LaPd10Cu2 (Fmmm) | r2SCAN | permittivity at 633 nm (ε1) -3.0 | permittivity at 633 nm (ε2) 20
Ni15PtZn4 (P4/mmm) | r2SCAN | volume 11.2 Å³ per atom